Simulation summary

r²SCAN predicts that vacancy-mediated calcium diffusion in Ni₂Si in Pnma (on Ni's site, paired with a vacancy of Ni, axes b < a < c, rich limits set by the pure elements or spontaneous vacancies, ignoring other compounds) (remark: this method missed its lab check; an upper bound; diffusion in real samples may be far faster) has a Q with thermal equilibrium vacancies (Ni-rich limit) of 2.37 eV and a Q with thermal equilibrium vacancies (Si-rich limit) of 1.58 eV. optB86b-vdW on r²SCAN geometries gives vacancy-mediated rhenium diffusion in ZrSi₂ in Cmcm (on Zr's site, paired with a vacancy of Zr, axes c < a < b, rich limits set by the pure elements or spontaneous vacancies, ignoring other compounds) (remark: the same calculation in r2SCAN missed its lab check; an upper bound; diffusion in real samples may be far faster) a Q with thermal equilibrium vacancies (Zr-rich limit) of 7.09 eV and a Q with thermal equilibrium vacancies (Si-rich limit) of 5.08 eV. PBEsol on r²SCAN geometries predicts that vacancy-mediated iron diffusion in Ta₂C in P3̄m1 (on Ta's site, paired with a vacancy of Ta, rich limits set by the pure elements or spontaneous vacancies, ignoring other compounds) (remark: the same calculation in r2SCAN missed its lab check; diffusion in real samples may be far faster) has a Q with thermal equilibrium vacancies (Ta-rich limit) of 7.99 eV and a Q with thermal equilibrium vacancies (C-rich limit) of 6.99 eV. PBEsol on r²SCAN geometries gives Mn migration by the vacancy mechanism in Mo2C in Pbcn (on Mo's site, paired with a vacancy of Mo, axes a < c < b, rich limits set by the pure elements or spontaneous vacancies, ignoring other compounds) (remark: the same calculation in r2SCAN missed its lab check; a lower path may be missing; diffusion in real samples may be far faster) a Q with thermal equilibrium vacancies (Mo-rich limit) of 5.51 eV and a Q with thermal equilibrium vacancies (C-rich limit) of 5.21 eV. r²SCAN predicts that vacancy-mediated tungsten diffusion in RuSi in Pm3̄m (on Ru's site, paired with a vacancy of Ru, rich limits set by the pure elements or spontaneous vacancies, ignoring other compounds) (remark: this method missed its lab check; may not be converged with the cell's size; diffusion in real samples may be far faster) has a Q with thermal equilibrium vacancies (Ru-rich limit) of 4.86 eV and a Q with thermal equilibrium vacancies (Si-rich limit) of 4.59 eV. r²SCAN gives V migration by the vacancy mechanism in NbAl3 in I4/mmm (on Al's site, paired with a vacancy of Al, rich limits set by the pure elements or spontaneous vacancies, ignoring other compounds) (remark: this method missed its lab check; an upper bound; diffusion in real samples may be far faster) a Q with thermal equilibrium vacancies (Nb-rich limit) of 2.90 eV and a Q with thermal equilibrium vacancies (Al-rich limit) of 3.55 eV. optB86b-vdW on r²SCAN geometries gives vacancy-mediated niobium diffusion in RuAl in Pm3̄m (on Al's site, paired with a vacancy of Al, rich limits set by the pure elements or spontaneous vacancies, ignoring other compounds) (remark: the same calculation in r2SCAN missed its lab check; the vacancy wasn't relaxed in its final electronic state; diffusion in real samples may be far faster) a Q with thermal equilibrium vacancies (Ru-rich limit) of 6.04 eV and a Q with thermal equilibrium vacancies (Al-rich limit) of 7.29 eV. RPBE on r²SCAN geometries predicts that vacancy-mediated osmium diffusion in TiC in Fm3̄m (on C's site, paired with a vacancy of C, rich limits set by the pure elements or spontaneous vacancies, ignoring other compounds) (remark: the same calculation in r2SCAN missed its lab check; an upper bound; diffusion in real samples may be far faster) has a Q with thermal equilibrium vacancies (Ti-rich limit) of 0.98 eV and a Q with thermal equilibrium vacancies (C-rich limit) of 1.48 eV. RPBE on r²SCAN geometries gives vacancy-mediated manganese diffusion in Ru₂Al₃ in I4/mmm (on Al's site, paired with a vacancy of Al, rich limits set by the pure elements or spontaneous vacancies, ignoring other compounds) (remark: the same calculation in r2SCAN missed its lab check; an upper bound; diffusion in real samples may be far faster) a Q with thermal equilibrium vacancies (Ru-rich limit) of 2.55 eV and a Q with thermal equilibrium vacancies (Al-rich limit) of 3.67 eV. r²SCAN gives Os migration by the vacancy mechanism in PtAl2 in Fm-3m (on Al's site, paired with a vacancy of Al, rich limits set by the pure elements or spontaneous vacancies, ignoring other compounds) (remark: this method missed its lab check; diffusion in real samples may be far faster) a Q with thermal equilibrium vacancies (Pt-rich limit) of 2.75 eV and a Q with thermal equilibrium vacancies (Al-rich limit) of 4.20 eV. r²SCAN predicts that vacancy-mediated calcium diffusion in RuTi in Pm3̄m (on Ti's site, paired with a vacancy of Ti, rich limits set by the pure elements or spontaneous vacancies, ignoring other compounds) (remark: this method missed its lab check; may not be converged with the cell's size; an upper bound; diffusion in real samples may be far faster) has a Q with thermal equilibrium vacancies (Ru-rich limit) of 4.74 eV and a Q with thermal equilibrium vacancies (Ti-rich limit) of 6.43 eV. r²SCAN predicts that Hf migration by the vacancy mechanism in Al in Fm-3m (on Al's site, paired with a vacancy of Al) (remark: this method missed its lab check on differences between solutes) has an activation energy of diffusion with equilibrium vacancies of 2.16 eV and an extrinsic diffusion activation energy (fixed vacancy concentration) of 1.43 eV.